Calculated properties

crystal	symmetry	functional	b-axis hole effective mass [m_e]	hole effective mass along the a axis [m_e]	m*_h,∥c [m_e]
Cd1 Cl4 Na2	Pbam	r²SCAN	1.8	4.9	5.6